Simulation summary

Crystal, System, Functional, Remark, Result
bare W(110), "band of the rock of CH3 bonded to N (the 2nd highest in wavenumber of 3 such; one mode per cell) at the reacting site after the step SiMe3(NMe2) → SiMe3* + NMe2*, 1.1 nm² cell", rev-vdW-DF2, not checked against measurements; the product may have lower forms, IR intensity per cell with the field normal to the surface 0.0 km/mol
"BAs:O (F-43m, [O] = 1.1×10²¹ cm⁻³, 3.12% of the As sublattice)", "periodic neutral dopants on C2v sites, pristine r2SCAN cell, no SOC", LAK on r2SCAN geometries, "not checked against measurements; another form is close in energy, and other methods may prefer it", "energy shift on doping of the lowest component of the split valence band maximum in the majority-spin channel -0.294 eV; spectral weight of the lowest component of the split valence band maximum in the majority-spin channel 9 %; doping-induced shift of the second-lowest level of the split valence band edge (majority spin) -0.182 eV; majority-spin spectral weight of the second-lowest level of the split valence band edge 51 %; shift on doping of the third-lowest level into which the valence band edge splits, majority spin 0.178 eV; majority-spin weight of the third-lowest level split from the VBM 22 %"